Computed values

Rb3Cr3Se5S (Cm, No. 8)
functional: HSE06
volume: 24 Å³/atom

Ti3WNi2 (P4/mmm, No. 123), on the lattice of Ti3WIr2
functional: HISS
density of states within about 0.2 eV of the Fermi level: 0.733 states/eV per atom

Ti8Mo2NiPt (I4/mmm, No. 139), -0.75% biaxial strain in the (100) plane
functional: EAM (force field)
remark: without LO-TO splitting
highest zone-center phonon: 300 cm-1

VRuIr6 (P4/mmm, No. 123)
functional: PBEsol
volume: 14 Å³/atom

ordered In2STe0.5Se1.5 (P1, No. 1)
functional: PBEsol
highest zone-centre vibration of the computed cell: 329.2 cm⁻¹
energy of mixing from In2STe2 and In2SSe2 in the Imm2 structure: 4.168 meV/atom

CoNiP (P4/nmm, No. 129)
functional: HSE06
remark: without LO-TO splitting
highest zone-center phonon: 507 cm-1

Zn2GaAl2 (I4/mmm, No. 139)
functional: r²SCAN+SOC
formation energy: 0.2 eV/atom

Cu2SiS2Te (Imm2)
functional: r2SCAN
electron effective mass: 0.29 m_e

NaCu3SSe (P3m1)
functional: PBEsol
hole mass (harmonic mean over directions): 0.547 m_e
shear modulus (Hill average): 12.74 GPa
Young's modulus (Hill average): 32.67 GPa
elastic constant C11: 52.92 GPa
elastic constant C12: 24.48 GPa

TaIrCoNi (I-4m2, No. 119)
functional: HSE06
lowest optical phonon at the zone centre (negative if imaginary): -74.04 cm⁻¹

NbTiMn4 (F-43m, No. 216)
functional: PET-OMat-S (machine-learned potential)
remark: without LO-TO splitting
highest zone-center phonon: 338 cm-1

Zr2Nb (I4/mmm)
functional: PBEsol
resistivity times mean free path, ρλ (in the basal plane): 5.153 10⁻¹⁶ Ω m²
resistivity times mean free path, ρλ (along c): 9.834 10⁻¹⁶ Ω m²

Ba2AlNbO6 (Fm-3m)
functional: PBEsol
remark: without LO-TO splitting
highest zone-center phonon: 760 cm-1

MgMnP (P4/nmm, No. 129)
functional: r2SCAN
calculated band gap: 0.0 eV

Cu2Sc2SO3 (Cm, No. 8)
functional: optPBE-vdW
formation energy: -2.2 eV/atom

Ge2C3 (Imma)
functional: r2SCAN
remark: without LO-TO splitting
highest zone-center phonon: 992 cm-1